With DFT-r2SCAN, we obtain for the (010) monoclinic Li4Cl3Br surface [C2/m, no. 12] (5.5 Å thick) (remark: doubtful: it includes the strain energy of another functional's geometry) a surface formation energy of 0.41 J/m2.
With DFT-PBE, we obtain for the (001) monoclinic TiGeSi surface [C2/c, no. 15] (8.7 Å thick) a surface formation energy of 1.67 J/m2.
Calculations on the (11-20) rhombohedral AgAl surface [R-3m, no. 166] (10.4 Å thick) with DFT-PBEsol (remark: doubtful: it includes the strain energy of another functional's geometry) yield a surface formation energy of 1.04 J/m2.
Calculations on the (110) rock-salt NiO surface (7.3 Å thick) with rigid-ion Morse (force field) (remark: not the ground state) yield a surface formation energy of 2.07 J/m2.
With MACE-MPA-0 (machine-learned potential), we obtain for the (110) surface of FeCo2Ni3 [P4mm] (3.5 Å film) a surface formation energy of 2.25 J/m2.
Calculations on the (010) orthorhombic NiGe surface [Pmmn, no. 59] (6.7 Å thick) with PET-OMat-S (machine-learned potential) yield a surface formation energy of 1.12 J/m2.
Calculations on the (110) monoclinic Sc3In2N5 surface [C2/m, no. 12] (9.1 Å thick) with DFT-PBEsol yield a surface formation energy of 2.27 J/m2.
Calculations on the (110) L10 NiPt surface [P4/mmm, no. 123] (9.6 Å thick) with LDA (VWN) (remark: doubtful: it includes the strain energy of another functional's geometry) yield a surface formation energy of 2.63 J/m2.